| formula | symmetry | case | theory | remark | result |
|---|---|---|---|---|---|
| Ru2NiAl2 | I4mm, No. 107 | - | WC | - | density of states N(E) averaged over approximately EF ± 0.2 eV 1.102 states/eV per atom |
| Mg4Pb4Te3SSe4 | P1 | - | SevenNet-l3i5 (machine-learned potential) | - | ΔEf -0.75 eV/atom |
| VPt2Se4Te2 | C2/m | neutral Te vacancy, 27-atom cell, from the pure elements | HSE06+D3(BJ) | doubtful: it includes the strain energy of another functional's geometry | defect formation enthalpy ΔHf 2.64 eV |
| Au6Cu2Ga | C2/m | neutral Au-on-Ga antisite, 36-atom cell | r2SCAN+SOC | - | density of states N(E) averaged over approximately EF ± 0.4 eV 0.281 states/eV per atom |
| Zr2N | P-3m1, No. 164 | - | HSE06 | - | density of states N(E) averaged over approximately EF ± 0.4 eV 0.570 states/eV per atom |
| W3GeSi5 | I4mm, No. 107 | (110)-oriented surface, 9.1 Å slab | optB88-vdW | - | WF 4.59 eV |
| TlHBr2 | - | (100) film, about 7 Å thick (on the ordered crystal's own axes), with I for the outermost Br | HSE06 | - | theoretical band-gap energy 3.37 eV |
| Ti4Al3 | Cmmm, No. 65 | Si_Al, 1/12 substitution | HSE12s | - | density of states N(E) averaged over approximately EF ± 0.4 eV 0.449 states/eV per atom |
| Zr5TaN6 | Pm, No. 6 | As_N (next to 1 Ta and 5 Zr), 1/12 substitution | HSE06 | - | substitutional energy 4.86 eV |
| ZnAuAg3 | Cm, No. 8 | - | r²SCAN | - | density ρ 11.66 g/cm3; mean nearest-neighbor separation 2.814 Å; a-axis length 8.957 Å; b 4.065 Å; lattice parameter c 6.335 Å; cell angle beta (conventional cell) 133.6 degrees |
| BeZnS2 | Pmc2_1, No. 26 | (010)-oriented surface, 6.3 Å slab | r²SCAN | - | surface energy per unit area 0.58 J/m^2 |
| U2N2Te | I4/mmm, No. 139 | (101)-oriented surface, 11.0 Å slab | PBEsol+D3(BJ)-ATM | - | net spin moment 0.80 Bohr magnetons per atom |
| HfPdCu | P4/mmm, No. 123 | - | PBEsol | - | elastic stiffness constant C33 307.9 GPa; elastic stiffness constant C44 71.01 GPa; ν (Hill average) 0.343 |
| ScIn2CrO6 | R3, No. 146 | - | PET-OMat-S (machine-learned potential) | - | arithmetic mean of the Voigt and Reuss shear moduli 71.16 GPa; VRH Young's modulus 186.5 GPa; elastic stiffness constant C11 276.9 GPa; elastic stiffness constant C12 140.5 GPa; elastic stiffness constant C13 110.6 GPa; elastic stiffness constant C33 219.2 GPa |
| ordered CuAlSTe0.25Se0.75 | Pm, No. 6 | - | HSE06 | - | density ρ 4.243 g/cm3; mean nearest-neighbor separation 2.329 Å; a-axis length 6.704 Å; b 7.820 Å; lattice parameter c 6.742 Å; cell angle beta (conventional cell) 108.8 degrees |
| Fe2Co3Si3 | Amm2, No. 38 | - | HISS | - | density of states N(E) averaged over approximately EF ± 0.4 eV 0.241 states/eV per atom; degree of spin polarisation around EF -14.94 %; maximum atom-resolved spin moment 2.927 Bohr magnetons |